Calculated properties

La on Si's site in 4H-SiC (P63mc) (4H polytype, quasi-cubic (k) Si site, neutral, 1 unpaired electron, averaged over directions) was studied in r²SCAN + T-matrix and Boltzmann transport (remark: this method missed its lab check; leaves out scattering by the defect's spin or reorientation), where its 300 K lattice thermal conductivity at a defect density of 1E17 cm-3 equals 422 W m⁻¹ K⁻¹, its κ_ph (T = 300 K, n_def = 1 × 10¹⁸ cm⁻³) equals 388 W m⁻¹ K⁻¹, its lattice heat conductivity for 1 × 10¹⁹ defects per cubic centimeter at room temperature equals 285 W m⁻¹ K⁻¹ and its phononic thermal conductivity at room temperature with 1 × 10²⁰ defects per cubic centimeter equals 121 W m⁻¹ K⁻¹. An As-for-O substitution in indium gallium zinc oxide (R3m) (direction-averaged, 1×10²⁰ cm⁻³ neutral defects on Ga1Zn3-coordinated oxygen sites of the ordered structure, 1 unpaired spin each) was studied in r²SCAN + T-matrix and Boltzmann transport (remark: this method missed its lab check; leaves out scattering by the defect's spin or reorientation; the real, disordered material conducts heat much less well), where its κ_L (300 K, boundary MFP 20 nm) equals 4.38 W m⁻¹ K⁻¹, its κ_L (300 K, boundary MFP 100 nm) equals 6.45 W m⁻¹ K⁻¹ and its κ_L (300 K, boundary MFP 1000 nm) equals 9.32 W m⁻¹ K⁻¹.